Calculations on Sc6YGaO12 in R-3 with LDA (remark: doubtful: it includes the strain energy of another functional's geometry) yield an energy of mixing from Sc3YO6 and Sc3GaO6 in the R-3 structure of -20.56 meV/atom.